BN [F-43m], magnesium-hydrogen pair (Mg_B–H_i), defect charge -2, Cs point symmetry / PBEsol at r2SCAN's lattice / bond length r(H–B) in the defect centre: 1.198 Å